C (Fd-3m), Cd on C's site, charge -1, spin 1/2, about C3v symmetry, nucleus: C with 4 C at 1.52 to 1.55 Å, 2.29 Å from the atom with the most spin, mean of 3 alike / HSE06 / smallest-magnitude principal component of the carbon-13 HFC tensor 29.2 MHz / principal ¹³C hyperfine coupling constant of intermediate magnitude 29.5 MHz / ¹³C hyperfine principal value Azz (largest in magnitude) 42.8 MHz / core spin-polarisation contribution to the ¹³C Fermi contact term -4.01 MHz
4H-carborundum, Pt interstitial, 4H polytype, charge -1, spin 1/2, about C1 symmetry, nucleus: C with 4 Si at 1.81 to 1.89 Å, 1.81 Å from the atom with the most spin / HSE06 / smallest-magnitude principal component of the carbon-13 HFC tensor 26.7 MHz / principal ¹³C hyperfine coupling constant of intermediate magnitude 27.1 MHz / ¹³C hyperfine principal value Azz (largest in magnitude) 39.6 MHz / core spin-polarisation contribution to the ¹³C Fermi contact term -3.23 MHz